ZnBePoTe in #26 was studied in r2SCAN+rVV10, where its density equals 6.44 g/cm³ and its cohesive energy equals 2.96 eV/atom.

La on GaP(110) was studied in r2SCAN, where its electron barrier equals 1.15 eV.